DFT results

Within LAK ΔSCF on r2SCAN geometries, an O atom (of a hydroxyl; neighbours In at 2.15 Å (which has 6 O), In at 2.23 Å (5 O); H at 0.963 Å; 0.96 Å from the defect) at interstitial H (charge -1; as a hydroxyl; nearest metals In at 2.7 Å, In at 2.8 Å, Ga at 3.2 Å, In at 3.5 Å and Zn at 3.5 Å) in amorphous InGaZnO$_4$ quenched at 270 K/ps (remark: a learned potential made the glass; it may ionize in a larger cell; metals trap two of the electrons, and in HSE06 such forms are almost never as stable as charge +1; without the cell's charged background, about 0.2 eV higher per unit of positive charge) is found to have a ΔE$_B$(O 1s) with respect to the pristine-film O average of 0.70 eV.